## BiScLu2O6 (R3)
DFT-PBEsol results
formation energy: -2.97 eV per atom

## La4S4TeSe (C2/m)
r²SCAN+D4+SOC results
formation energy: -2.37 eV per atom

## CdZnSSe (R3m)
PET-MAD-S 1.6 (machine-learned potential) results
formation energy: -0.86 eV per atom

## MgBeSe2 (Cm)
vdW-DF3-opt1 results
remark: doubtful: it includes the strain energy of another functional's geometry
formation energy: -1.01 eV per atom

## ZnCdMg6O8 (P4/mmm)
MACE-MPA-0 (machine-learned potential) results
formation energy: -2.39 eV per atom

## Ti2CaSrO6 (Imm2)
DFT (r2SCAN) results
formation energy: -3.44 eV per atom

## GaAg5Ca (I-4m2)
LAK results
formation energy: -0.08 eV per atom

## InNi4Lu (F-43m)
hybrid DFT (HSE06) results
formation energy: -0.35 eV per atom

## SnK2BaS2Se2 (C2)
DFT (r2SCAN) results
formation energy: -1.36 eV per atom

## Sn3C (Imm2)
mBEEF results
remark: doubtful: it includes the strain energy of another functional's geometry
formation energy: 0.55 eV per atom

## Cd3Ir2Fe (P4/mmm)
MACE-MPA-0 (machine-learned potential) results
remark: not the ground state
formation energy: 0.36 eV per atom

## PtPdTe4 (P21/c)
r²SCAN+rVV10 results
formation energy: -0.30 eV per atom

## Cu4PtCoSc6 (C2/m)
DFT (LDA) results
remark: doubtful: it includes the strain energy of another functional's geometry
formation energy: -0.44 eV per atom

## Cd4ZnS2Te3 (R3m)
r²SCAN+D3(BJ) results
remark: doubtful: it includes the strain energy of another functional's geometry
formation energy: -0.61 eV per atom

## ScPtAl (P-62m)
PET-MAD-S 1.6 (machine-learned potential) results
formation energy: -1.22 eV per atom

## SnInZn3Se2 (R-3m)
DFT (r2SCAN) results
formation energy: -0.09 eV per atom

## AgScZr2 (P4mm)
MS0 results
formation energy: -0.14 eV per atom

## AlZnLa (Ima2)
MACE-MPA-0 (machine-learned potential) results
formation energy: -0.42 eV per atom

## AlInAu2S2Se2 (C2)
DFT-PBEsol results
formation energy: -0.40 eV per atom

## Sc3CuN2S2 (P-4m2)
optB88-vdW results
remark: doubtful: it includes the strain energy of another functional's geometry
formation energy: -1.56 eV per atom

## TiHfN2O (I4mm)
DFT-PBEsol results
formation energy: -2.18 eV per atom

## Zr2InScN4 (Cmmm)
rMS-RPBEl results
formation energy: -1.07 eV per atom

## NbMoSi2 (P3m1)
PET-OMat-S (machine-learned potential) results
formation energy: -0.31 eV per atom

## PdNiAs (P-62m)
DFT-PBEsol results
formation energy: -0.35 eV per atom

## PdCo2FeN (P4/mmm)
r²SCAN+rVV10 results
formation energy: -0.13 eV per atom

## Al5InSb6 (C222)
DFT (r2SCAN) results
formation energy: -0.25 eV per atom

## BiAlMg2O6 (R3)
r²SCAN+D3(BJ)-ATM results
remark: doubtful: it includes the strain energy of another functional's geometry
formation energy: -2.39 eV per atom

## Cs2FrI2Br (Cm)
PET-MAD-S 1.6 (machine-learned potential) results
formation energy: -1.93 eV per atom

## TlPbNaBr6 (P312)
DFT (LDA) results
remark: doubtful: it includes the strain energy of another functional's geometry
formation energy: -1.09 eV per atom

## PtNi2Pb (I-4m2)
DFT (LDA) results
formation energy: 0.05 eV per atom

## Pb3Si2C3 (Fmm2)
PET-MAD-S 1.6 (machine-learned potential) results
formation energy: 0.71 eV per atom

## delafossite AgAlO2 (R-3m)
DFT (r2SCAN) results
formation energy: -2.23 eV per atom